DFT results

According to r²SCAN+D3(BJ)-ATM, N substituting for O (1-fold site) in BaH5O3Br (P4/nmm) (1 in 12) has a net spin moment of the cell of 1 μB.
According to PBEsol+DMFT, CrTa2S5Se (Cm) has a largest lasting moment of a d shell in the paramagnet of 1.773 μB and a largest instantaneous moment of a d shell of 2.490 μB.
At the HISS level, Sn2Ru (I4/mcm) shows a bulk modulus of 150 GPa.
According to HSE06, a substitutional Ga impurity at the Al site in AlMnYS4 (Imma) (1 in 4) (remark: not the ground state) has a calculated widest gap near the Fermi level of 0.797 eV, a calculated gap between filled and empty levels of 0.797 eV, a net spin moment of the cell of 20 μB and a largest spin moment on one atom of 4.583 μB.